- VCr<sub>2</sub>Sn (Fm-3m): GGA-PBEsol (remark: doubtful) ΔE<sub>f</sub> 0.10 eV/atom
- TiCo<sub>2</sub>Be (Fm-3m): LDA ΔE<sub>f</sub> -0.52 eV/atom
- Ga4C3 (R-3m): r²SCAN (remark: doubtful: it includes the strain energy of another functional's geometry) ΔE<sub>f</sub> 0.42 eV/atom
- NaAg4Br5 (C2/m): PET-MAD-S 1.6 (machine-learned potential) ΔE<sub>f</sub> -0.81 eV/atom